Calculated properties

[MS-PBEl] ordered In0.75Al0.25P [R-3m], (11-20) facet, t_film = 9.5 Å (remark: doubtful: it includes the strain energy of another functional's geometry): γ_surf = 0.45 J m⁻²
[MACE-MPA-0 (machine-learned potential)] Li6NCl3 [P-3m1], neutral Li vacancy (next to 3 Li and 3 N), 40-atom cell, from the pure elements: formation energy = 0.88 eV
[r²SCAN] Ca2Mg3Au2Ga [Cm], neutral Au monovacancy (VAu) (next to 3 Ca, 1 Ga and 5 Mg), calculated in a cell of 48 atoms: electronic density of states near the Fermi level (within about 0.4 eV) = 0.464 states/eV per atom
[PET-MAD-S 1.6 (machine-learned potential)] HfNbCN [P3m1], (11-20) facet, t_film = 4.7 Å: γ_surf = 3.15 J m⁻²
[GGA-PBEsol] La6SbBi3As2 [C2]: formation enthalpy = -1.23 eV atom⁻¹
[PET-OMAD-S (machine-learned potential)] TiTa2Ge3Si3 [C2]: K0 = 156 GPa
[PET-OMat-S (machine-learned potential)] ScFeSi [P4/nmm] (remark: without LO-TO splitting): highest Γ-point phonon frequency = 394 cm^-1
[GGA-PBEsol] FeCo2Ni4 [R3m], (11-20) facet, t_film = 4.9 Å: work function Φ = 4.51 eV